[r2SCAN+rVV10] bare tetragonal W2N(001), of the β-Mo2N type, etch step *W + *NH2 + HF(g) → *W-F + NH3(g) (HF turning NH2 into NH3; once the site has reacted with 2 HF), 1.46 nm² cell (remark: the surface is metastable, as it has a lower form): tungsten-fluorine distance in the transition-state geometry, for the bond that forms = 2.25 Å, nitrogen-hydrogen distance in the transition-state geometry, for the bond that forms = 1.51 Å, F-H separation at the saddle point (bond broken in the reaction) = 1.05 Å, N–W distance at the saddle point, shorter of two bonds broken by the reaction = 2.17 Å, N–W distance at the saddle point, longer of two bonds broken by the reaction = 2.51 Å, lower bound on the imaginary frequency of the transition state = 373 cm-1